formula, symmetry, case, method, remark, result
ordered Al2S2Te0.5Se0.5, Imm2, -, AK13, -, mean high-frequency relative permittivity 4.097; long-wavelength refractive index n_∞ averaged over polarisation directions 2.024
ordered CsAcSe1.5S0.5, Pm, -, PBEsol, -, mean high-frequency relative permittivity 4.984; long-wavelength refractive index n_∞ averaged over polarisation directions 2.232
SrCa2As2, P-3m1, -2.4% biaxial strain in the (0001) plane, PBEsol+D3(BJ), -, mean high-frequency relative permittivity 7.371; long-wavelength refractive index n_∞ averaged over polarisation directions 2.715; signed birefringence (n_ε − n_ω) 0.083
BaSrInRh3O8, R3m, -, PBEsol, doubtful, mean high-frequency relative permittivity 6.259; long-wavelength refractive index n_∞ averaged over polarisation directions 2.502
magnesium hexafluorosilicate, Fm-3m, -, N12, -, mean high-frequency relative permittivity 1.779; long-wavelength refractive index n_∞ averaged over polarisation directions 1.334; signed birefringence (n_ε − n_ω) 0.000
ordered Rb0.5K0.5AuC2, P-4m2, -, r2SCAN, -, mean high-frequency relative permittivity 3.866; long-wavelength refractive index n_∞ averaged over polarisation directions 1.966; signed birefringence (n_ε − n_ω) -0.379
BeCdZn2Se4 (beryllium cadmium zinc selenide), R3m, -, r2SCAN+D3(BJ)-ATM, -, mean high-frequency relative permittivity 6.257; long-wavelength refractive index n_∞ averaged over polarisation directions 2.501
lithium azide, C2/m, -, r2SCAN, -, mean high-frequency relative permittivity 2.769; long-wavelength refractive index n_∞ averaged over polarisation directions 1.664
Cs2SrCl4 (cesium strontium chloride), I4/mmm, -, HLE16, -, mean high-frequency relative permittivity 2.043; long-wavelength refractive index n_∞ averaged over polarisation directions 1.429; signed birefringence (n_ε − n_ω) 0.015
Rb2Na2MgZn3P4, Fmm2, -, PBEsol, doubtful, mean high-frequency relative permittivity 8.408; long-wavelength refractive index n_∞ averaged over polarisation directions 2.900
In2AlGa3As6, P1, -, r2SCAN, doubtful, mean high-frequency relative permittivity 11.32; long-wavelength refractive index n_∞ averaged over polarisation directions 3.364
SrMoSe4, I41/a, -, r2SCAN+D3(BJ)-ATM, doubtful, mean high-frequency relative permittivity 8.199; long-wavelength refractive index n_∞ averaged over polarisation directions 2.864